DFT results

| Crystal | Space group | System | measured | Theory | Remark | Result |
|---|---|---|---|---|---|---|
| defect chalcopyrite mercury gallium telluride | I-4, No. 82 | temperature: 300 | - | Boltzmann equation in r2SCAN | - | mean lattice thermal conductivity at 300 K by the Boltzmann equation in r2SCAN 1.91 W/(m K); lattice thermal conductivity in its worst direction at 300 K by the Boltzmann equation in r2SCAN 1.88 W/(m K); ratio of the best direction's lattice thermal conductivity to the worst's at 300 K by the Boltzmann equation in r2SCAN 1.02; mean width of the phonons, as a share of their frequency, in r2SCAN at 300 K 1.4 % |
| Ca3SnTe4 | R-3m, No. 166 | temperature: 300 | - | Boltzmann equation in r2SCAN | - | mean lattice thermal conductivity at 300 K by the Boltzmann equation in r2SCAN 2.08 W/(m K); lattice thermal conductivity in r2SCAN at 300 K in the worst direction 1.97 W/(m K); ratio of the best direction's lattice thermal conductivity to the worst's at 300 K by the Boltzmann equation in r2SCAN 1.08; mean width of the phonons, as a share of their frequency, at 300 K by the Boltzmann equation in r2SCAN 2.67 %; share of the lattice thermal conductivity that is tunnelling between modes at 300 K by the Boltzmann equation in r2SCAN 11.00 % |
| BiSbTe3 | P2_1/m, No. 11 | temperature: 300 | BiSbTe3 (R-3m): thermal conductivity 1 W/(m K) (lattice part, p-type) | Boltzmann equation in r2SCAN+rVV10 | - | mean lattice thermal conductivity at 300 K by the Boltzmann equation in r2SCAN 1.34 W/(m K); lattice thermal conductivity in its worst direction at 300 K by the Boltzmann equation in r2SCAN 0.54 W/(m K); ratio of the best direction's lattice thermal conductivity to the worst's at 300 K by the Boltzmann equation in r2SCAN 3.46; mean width of the phonons, as a share of their frequency, at 300 K by the Boltzmann equation in r2SCAN 2.74 %; share of the lattice thermal conductivity that is tunnelling between modes at 300 K by the Boltzmann equation in r2SCAN 9.41 % |
| V8O | I4/mmm, No. 139 | temperature: 300 | - | Boltzmann equation in r2SCAN | without scattering by electrons; metallic, and in good metals electrons carry most of the heat; the lattice part leaves out scattering by electrons, so may be too high | mean lattice thermal conductivity at 300 K by the Boltzmann equation in r2SCAN 43.05 W/(m K); lattice thermal conductivity in r2SCAN at 300 K in the worst direction 41.35 W/(m K); ratio of the best direction's lattice thermal conductivity to the worst's at 300 K by the Boltzmann equation in r2SCAN 1.06 |
| ZnAlSbTe | Pmn2_1, No. 31 | temperature: 300 | - | Boltzmann equation in r2SCAN+rVV10 | - | mean lattice thermal conductivity at 300 K by the Boltzmann equation in r2SCAN 15.05 W/(m K); lattice thermal conductivity in its worst direction at 300 K by the Boltzmann equation in r2SCAN 14.73 W/(m K); ratio of the best direction's lattice thermal conductivity to the worst's at 300 K by the Boltzmann equation in r2SCAN 1.06; mean width of the phonons, as a share of their frequency, at 300 K by the Boltzmann equation in r2SCAN 0.70 %; share of the lattice thermal conductivity that is tunnelling between modes at 300 K by the Boltzmann equation in r2SCAN 0.29 % |
| ZnBeTe2 | I-42d | temperature: 300 | - | Boltzmann equation in r2SCAN | - | mean lattice thermal conductivity at 300 K by the Boltzmann equation in r2SCAN 15.87 W/(m K); lattice thermal conductivity in its worst direction at 300 K by the Boltzmann equation in r2SCAN 15.08 W/(m K); ratio of the best direction's lattice thermal conductivity to the worst's at 300 K by the Boltzmann equation in r2SCAN 1.08; mean width of the phonons, as a share of their frequency, in r2SCAN at 300 K 0.5 %; share of the lattice thermal conductivity that is tunnelling between modes at 300 K by the Boltzmann equation in r2SCAN 0.93 % |
| MgCd2Se3 | Cmc2_1, No. 36 | temperature: 300 | - | Boltzmann equation in r2SCAN+rVV10 | - | mean lattice thermal conductivity at 300 K by the Boltzmann equation in r2SCAN 3.81 W/(m K); lattice thermal conductivity in its worst direction at 300 K by the Boltzmann equation in r2SCAN 3.50 W/(m K); ratio of the best direction's lattice thermal conductivity to the worst's at 300 K by the Boltzmann equation in r2SCAN 1.25; mean width of the phonons, as a share of their frequency, at 300 K by the Boltzmann equation in r2SCAN 1.70 %; share of the lattice thermal conductivity that is tunnelling between modes at 300 K by the Boltzmann equation in r2SCAN 2.45 % |
| CuHg2AlTe4 | I-42m, No. 121 | temperature: 300, grain: 20 | - | Boltzmann equation in r2SCAN | - | mean lattice thermal conductivity at 300 K by the Boltzmann equation in r2SCAN 1.52 W/(m K); lattice thermal conductivity in its worst direction at 300 K by the Boltzmann equation in r2SCAN 1.04 W/(m K); ratio of the best direction's lattice thermal conductivity to the worst's at 300 K by the Boltzmann equation in r2SCAN 1.69; mean width of the phonons, as a share of their frequency, at 300 K by the Boltzmann equation in r2SCAN 4.03 %; share of the lattice thermal conductivity that is tunnelling between modes at 300 K by the Boltzmann equation in r2SCAN 5.42 %; mean lattice thermal conductivity in r2SCAN at 300 K in grains of 20 nm 0.671 W/(m K) |
| ZnAl2GeN4 | Pmn21 | temperature: 300 | - | Boltzmann equation in r2SCAN | - | mean lattice thermal conductivity at 300 K by the Boltzmann equation in r2SCAN 71.15 W/(m K); lattice thermal conductivity in r2SCAN at 300 K in the worst direction 64.16 W/(m K); ratio of the best direction's lattice thermal conductivity to the worst's at 300 K by the Boltzmann equation in r2SCAN 1.17; mean width of the phonons, as a share of their frequency, at 300 K by the Boltzmann equation in r2SCAN 0.44 %; share of the lattice thermal conductivity that is tunnelling between modes at 300 K by the Boltzmann equation in r2SCAN 0.23 % |
| YAlO3 | Pnma | temperature: 300 | thermal conductivity 11 W/(m K) (orthorhombic, single crystal, 300 K, undoped) | Boltzmann equation in r2SCAN | - | mean lattice thermal conductivity at 300 K by the Boltzmann equation in r2SCAN 11.30 W/(m K); lattice thermal conductivity in r2SCAN at 300 K in the worst direction 9.72 W/(m K); ratio of the lattice thermal conductivity in r2SCAN at 300 K in the best direction to that in the worst 1.27; mean width of the phonons, as a share of their frequency, in r2SCAN at 300 K 1.5 %; share of the lattice thermal conductivity that is tunnelling between modes at 300 K by the Boltzmann equation in r2SCAN 5.36 % |
| Gd3GaO | Pnma, No. 62 | temperature: 300 | - | Boltzmann equation in r2SCAN | without scattering by electrons or spins; metallic, and in good metals electrons carry most of the heat; the lattice part leaves out scattering by electrons, so may be too high | mean lattice thermal conductivity at 300 K by the Boltzmann equation in r2SCAN 2.10 W/(m K); lattice thermal conductivity in r2SCAN at 300 K in the worst direction 1.87 W/(m K); ratio of the best direction's lattice thermal conductivity to the worst's at 300 K by the Boltzmann equation in r2SCAN 1.28 |
| Cu3AsSe2S2 | Pmn2_1, No. 31 | temperature: 300 | - | Boltzmann equation in r2SCAN | without scattering by electrons | mean lattice thermal conductivity at 300 K by the Boltzmann equation in r2SCAN 3.82 W/(m K); lattice thermal conductivity in its worst direction at 300 K by the Boltzmann equation in r2SCAN 3.43 W/(m K); ratio of the best direction's lattice thermal conductivity to the worst's at 300 K by the Boltzmann equation in r2SCAN 1.22 |